DFT results

According to optB86b-vdW, a 5-layer stack of WS2 in AbA BaB AcA BaB AbA stacking (sites lettered from the bottom, anions in capitals) (remark: not checked against measurements) has an in-plane lattice constant held at the single-layer value of 3.168 Å, a per-interface interlayer cohesive energy of 25.25 meV/Å², a potential step ΔV (upper minus lower vacuum) of 0.0 mV and an out-of-plane dipole moment per unit area P_2D (positive upward) of 0.000 pC/m.
According to rev-vdW-DF2, a parallel two-layer stack of PtSe2 on ZrS2 during interlayer slip from the AbC AbC state to the AbC BcA state (sites labeled bottom to top, uppercase for anions and lowercase for cations, strained to the same lattice parameter) (remark: not checked against measurements) has a lattice constant of 3.686 Å, a change in the electrostatic potential step (top vacuum minus bottom vacuum) of 63.8 mV and a switchable vertical polarization in 2D (half the absolute difference in areal dipole density between the two states) of 0.282 pC/m.
At the LDA level, an antiparallel bilayer of boron phosphide on WS2 sliding from AbA Ba to AbA Cb stacking (sites labeled bottom to top, uppercase for anions and lowercase for cations, strained to the same lattice parameter) (remark: not checked against measurements) shows a lattice constant of 3.156 Å, a change in the electrostatic potential step (top vacuum minus bottom vacuum) of 146.3 mV, a switchable vertical polarization in 2D (half the absolute difference in areal dipole density between the two states) of 0.648 pC/m, a sliding barrier (out of AbA Cb stacking) of 29.75 meV per unit cell, a sliding barrier per area (out of AbA Cb stacking) of 3.448 meV/Å² and a sliding barrier (out of AbA Ba stacking) of 0.35 meV per unit cell.
At the optB86b-vdW level, a 4-layer stack of BN in Ab Ca Ac Cb stacking (sites lettered from the bottom, anions in capitals) (remark: not checked against measurements) shows an in-plane lattice constant held at the single-layer value of 2.510 Å, a per-interface interlayer cohesive energy of 25.30 meV/Å², a potential step ΔV (upper minus lower vacuum) of 0.0 mV and an out-of-plane dipole moment per unit area P_2D (positive upward) of 0.000 pC/m.
At the LDA level, a 0°-aligned InSe bilayer with one layer shifting laterally from AbbA BccB to AbbA CaaC registry (2 GPa out-of-plane compression, bottom-to-top site notation, anions capitalized) (remark: not checked against measurements) shows an in-plane lattice constant held at the single-layer value of 3.951 Å, a change in the electrostatic potential step (top vacuum minus bottom vacuum) of 42.4 mV, a switchable vertical polarization in 2D (half the absolute difference in areal dipole density between the two states) of 0.188 pC/m, a barrier height along the sliding path of 46.13 meV per unit cell, an energy barrier per unit area for interlayer sliding of 3.412 meV/Å² and a peak interlayer shear stress τ_max of 750 MPa.
At the LDA level, single-layer In2Se3 (α-In2Se3 prototype) (biaxially strained by +4%, initialized in a polar state and then relaxed, six-coordinate metal layer above the four-coordinate one) (remark: not checked against measurements) shows a lattice constant of 4.144 Å, a vertical distance between the topmost and bottommost atoms of 6.49 Å, a height of the middle anion above the metals' mean of 0.459 Å, an out-of-plane dipole moment per unit area P_2D (positive upward) of -10.58 pC/m, an electrostatic potential difference (top vacuum minus bottom vacuum) of -1.194 V and a mean in-plane 2D stress (positive if tensile) of 3.42 N/m.
According to r2SCAN+rVV10, a bilayer of WSSe (S-W-Se from the bottom) on MoSSe (Se-Mo-S from the bottom) sliding from AbA BcB to AbA CaC stacking (sites lettered from the bottom, anions in capitals, strained to a common lattice) (remark: not checked against measurements) has a lattice constant of 3.236 Å, a biaxial strain of the MoSSe (Se-Mo-S from the bottom) layer of 0.02 %, a magnitude of the electrostatic potential step across a lone MoSSe layer on this lattice of 0.741 V, a biaxial strain of the WSSe (S-W-Se from the bottom) layer of -0.02 %, a magnitude of the electrostatic potential step across a lone WSSe layer on this lattice of 0.716 V and a change in the electrostatic potential step (top vacuum minus bottom vacuum) of 128.0 mV.
According to optB86b-vdW, R-type 2L-MoS2 in a sliding-induced stacking transition from AbA BcB to AbA CaC (+2% equibiaxial strain, bottom-up stacking notation, uppercase anions) (remark: not checked against measurements) has a strained lattice constant a (fixed at the isolated layer's value at this strain) of 3.224 Å, a change in the electrostatic potential step (top vacuum minus bottom vacuum) of 132.0 mV, a switchable vertical polarization in 2D (half the absolute difference in areal dipole density between the two states) of 0.584 pC/m, a 2D elastic tensor component C11 of one layer of 120.0 N/m and a 2D elastic tensor component C12 of one layer of 28.8 N/m.
According to rev-vdW-DF2, a van der Waals stack of 4 WSe2 monolayers in the sequence AbA–BaB–AbA–BaB (bottom-up stacking notation, uppercase anions) (remark: not checked against measurements) has an in-plane lattice constant held at the single-layer value of 3.299 Å, a per-interface interlayer cohesive energy of 23.08 meV/Å², a potential step ΔV (upper minus lower vacuum) of 0.0 mV and an out-of-plane dipole moment per unit area P_2D (positive upward) of 0.000 pC/m.
At the rev-vdW-DF2 level, a WSe2/MoSe2/WSe2 trilayer with a 3R-type lower interface and a 2H-type upper interface (AbA BcB CbC) (sites labeled bottom to top, uppercase for anions and lowercase for cations, strained to the same lattice parameter) (remark: not checked against measurements) shows a lattice constant of 3.297 Å, a per-interface interlayer cohesive energy of 22.83 meV/Å², a potential step ΔV (upper minus lower vacuum) of -54.8 mV and an out-of-plane dipole moment per unit area P_2D (positive upward) of -0.485 pC/m.
According to LDA, a MoS2/WS2/WS2 trilayer with AbA CaC AcA stacking (bottom to top) (sites labeled bottom to top, uppercase for anions and lowercase for cations, strained to the same lattice parameter) (remark: not checked against measurements) has a lattice constant of 3.127 Å, a potential step ΔV (upper minus lower vacuum) of 123.9 mV and an out-of-plane dipole moment per unit area P_2D (positive upward) of 1.097 pC/m.
At the LDA level, a stack of α-In2Se3-type In2S3 (fourfold side down), α-In2Se3-type In2S3 (fourfold side down) and α-In2Se3-type In2S3 (fourfold side up) (bottom to top) in AbBcA BcCaB CbAaC stacking (bottom-up stacking notation, uppercase anions) (remark: not checked against measurements) shows an in-plane lattice constant held at the single-layer value of 3.824 Å.
According to r2SCAN+rVV10, a bilayer of α-In2Se3-type Ga2S3 (fourfold side up) on α-In2Se3-type Ga2S3 (fourfold side down) sliding from AbBcA BcAaB to AbBcA CaBbC stacking (sites lettered from the bottom, anions in capitals) (remark: not checked against measurements) has an in-plane lattice constant held at the single-layer value of 3.593 Å, a magnitude of the electrostatic potential step across a lone α-In2Se3-type Ga2S3 layer on this lattice of 1.596 V and an interlayer binding energy (in AbBcA BcAaB stacking) of 16.88 meV/Å².
At the r2SCAN+rVV10 level, an antiparallel (AP) bilayer with SnSe2 above HfSe2 in the sliding transition from initial AbC AcB to final AbC BaC stacking (sites labeled bottom to top, uppercase for anions and lowercase for cations, strained to the same lattice parameter) (remark: not checked against measurements) shows a lattice constant of 3.781 Å, a biaxial lattice strain on HfSe2 of 0.87 %, a biaxial lattice strain on SnSe2 of -0.91 %, a change in the electrostatic potential step (top vacuum minus bottom vacuum) of -85.2 mV, a switchable vertical polarization in 2D (half the absolute difference in areal dipole density between the two states) of 0.377 pC/m and an interlayer binding energy (in AbC AcB stacking) of 16.51 meV/Å².
At the optB86b-vdW level, an antiparallel bilayer of PtS2 on GaS sliding from AbbA BaC to AbbA CbA stacking (sites labeled bottom to top, uppercase for anions and lowercase for cations, strained to the same lattice parameter) (remark: not checked against measurements) shows a lattice constant of 3.567 Å, a change in the electrostatic potential step (top vacuum minus bottom vacuum) of -103.2 mV and a switchable vertical polarization in 2D (half the absolute difference in areal dipole density between the two states) of 0.457 pC/m.
At the LDA level, an antiparallel ZrSe2 homobilayer switching from AbC AcB to AbC BaC stacking by interlayer sliding (-2% equibiaxial strain, bottom-up stacking notation, uppercase anions) (remark: not checked against measurements) shows a strained lattice constant a (fixed at the isolated layer's value at this strain) of 3.635 Å, a 2D elastic tensor component C11 of one layer of 61.3 N/m and a 2D elastic tensor component C12 of one layer of 12.1 N/m.
At the r2SCAN+rVV10 level, a bilayer of H-MoSTe (S-Mo-Te from the bottom) on MoSe2 sliding from AbA BaB to AbA CbC stacking (sites labeled bottom to top, uppercase for anions and lowercase for cations, strained to the same lattice parameter) (remark: not checked against measurements) shows a lattice constant of 3.325 Å, a biaxial lattice strain on MoSe2 of 0.69 %, a biaxial strain of the H-MoSTe (S-Mo-Te from the bottom) layer of -0.73 %, a magnitude of the electrostatic potential step across a lone H-MoSTe layer on this lattice of 1.536 V, a change in the electrostatic potential step (top vacuum minus bottom vacuum) of -39.9 mV and a switchable vertical polarization in 2D (half the absolute difference in areal dipole density between the two states) of 0.176 pC/m.
According to optB86b-vdW, an antiparallel bilayer of HfSe2 on ZrSe2 sliding from AbC AcB to AbC BaC stacking (sites lettered from the bottom, anions in capitals, strained to a common lattice) (remark: not checked against measurements) has a lattice constant of 3.745 Å, a change in the electrostatic potential step (top vacuum minus bottom vacuum) of -168.6 mV and a switchable vertical polarization in 2D (half the absolute difference in areal dipole density between the two states) of 0.747 pC/m.
At the rev-vdW-DF2 level, the parallel PtSe2 (top)/GaSe (bottom) heterobilayer switched from AbbA BcA to AbbA CaB stacking by interlayer sliding (sites labeled bottom to top, uppercase for anions and lowercase for cations, strained to the same lattice parameter) (remark: not checked against measurements) shows a lattice constant of 3.747 Å, a change in the electrostatic potential step (top vacuum minus bottom vacuum) of 125.4 mV and a switchable vertical polarization in 2D (half the absolute difference in areal dipole density between the two states) of 0.555 pC/m.
According to optB86b-vdW, a parallel bilayer of H-MoTe2 sliding from AbA BcB to AbA CaC stacking (at -4% biaxial strain, sites lettered from the bottom, anions in capitals) (remark: not checked against measurements) has a strained lattice constant a (fixed at the isolated layer's value at this strain) of 3.378 Å, a change in the electrostatic potential step (top vacuum minus bottom vacuum) of 68.0 mV, a switchable vertical polarization in 2D (half the absolute difference in areal dipole density between the two states) of 0.301 pC/m, a 2D elastic tensor component C11 of one layer of 123.8 N/m and a 2D elastic tensor component C12 of one layer of 24.7 N/m.
At the r2SCAN+rVV10 level, a 3-layer stack of GaSe in AbbA BccB CbbC stacking (sites lettered from the bottom, anions in capitals) shows an in-plane lattice constant held at the single-layer value of 3.751 Å.
At the LDA level, a 3-layer stack of MoSi2N4 in AbBcBbA BcCaCcB CaAbAaC stacking (bottom-up stacking notation, uppercase anions) (remark: not checked against measurements) shows an in-plane lattice constant held at the single-layer value of 2.878 Å, a potential step ΔV (upper minus lower vacuum) of 272.4 mV and an out-of-plane dipole moment per unit area P_2D (positive upward) of 2.412 pC/m.
At the rev-vdW-DF2 level, a bilayer of WSSe (S-W-Se from the bottom) on MoSe2 sliding from AbA BaB to AbA CbC stacking (sites labeled bottom to top, uppercase for anions and lowercase for cations, strained to the same lattice parameter) (remark: not checked against measurements) shows a lattice constant of 3.261 Å, a change in the electrostatic potential step (top vacuum minus bottom vacuum) of -16.1 mV and a switchable vertical polarization in 2D (half the absolute difference in areal dipole density between the two states) of 0.071 pC/m.
According to r2SCAN+rVV10, a 4-layer MoSe2 slab in the AbA CaC AbA BaB configuration (bottom-up stacking notation, uppercase anions) has an in-plane lattice constant held at the single-layer value of 3.302 Å.